Simulation summary

Sc2GeTe4 (C2/m, No. 12)
functional: r2SCAN+rVV10
mass density: 5.42 g/cm³
energy relative to competing phases: 52 meV atom⁻¹
cohesive energy per atom: 4.21 eV atom⁻¹

Y2Lu2C3(100) surface (I213, No. 199)
functional: HSE06, as a correction to r2SCAN+rVV10
IP_HSE06: 3.32 eV
HSE06 electron affinity: 2.17 eV

TlYSe2 (R-3m)
functional: HSE
calculated smallest valence-to-conduction band separation at the same k-point: 2.60 eV
calculated band-gap energy (incl. SOC): 1.66 eV

Al7TlZn8As8S8(10-11) surface (R3m, No. 160)
functional: r²SCAN
surface energy γ: 0.85 J/m2

Sc2CO(001) surface (I41/amd, No. 141)
functional: r²SCAN
vacuum work function: 3.22 eV

Si2SeS3 (P42/nmc, No. 137)
functional: r2SCAN+rVV10
magnetic moment per atom: 0.00 μB per atom

CdTe3 (P-3m1, No. 164)
functional: r2SCAN+rVV10
mass density: 6.09 g/cm³
energy relative to competing phases: 249 meV atom⁻¹
cohesive energy per atom: 2.22 eV atom⁻¹
electronic DOS g(E_F): 0.84 per eV per atom

AlCdBS4 (I-4, No. 82)
functional: r2SCAN+rVV10
mass density: 3.26 g/cm³
cohesive energy per atom: 4.23 eV atom⁻¹

bismuth selenoiodide (P3m1, No. 156)
functional: rev-vdW-DF2
mass density: 6.63 g/cm³
energy relative to competing phases: -12 meV atom⁻¹
observed: BiSeI (Pnma): density 7.16 g/cm³ (298 K, X-ray)

AlInP2 (P-4m2, No. 115)
functional: r²SCAN
cell volume per atom: 23.0 A^3/atom

Fe26Pt3 (R3m)
functional: r²SCAN
largest atom-resolved magnetic moment: 3.18 Bohr magnetons
spontaneous magnetization: 2.38 T
abs(P(E_F)): 67 %
energetic preference for ferromagnetism over the lowest-lying alternative ordering: 50 meV per magnetic atom

Sr4As2S (I-42d, No. 122)
functional: r²SCAN
bulk modulus B_0: 39 GPa

Ru4PbAg3O12 (R3m, No. 160)
functional: r²SCAN
mass density: 7.20 g/cm³
energy relative to competing phases: 50 meV atom⁻¹
cohesive energy per atom: 4.42 eV atom⁻¹
electronic DOS g(E_F): 0.22 per eV per atom

Mg12Nd (I4/mmm, No. 139)
functional: r²SCAN
mass density: 2.33 g/cm³
energy relative to competing phases: -2 meV atom⁻¹
electronic DOS g(E_F): 0.36 per eV per atom

AlMnW8 (P4/m, No. 83)
functional: r²SCAN
calculated band gap: 0.00 eV

La4Rb2O4Te3 (I4/mmm, No. 139)
functional: r²SCAN
cell volume per atom: 25.9 A^3/atom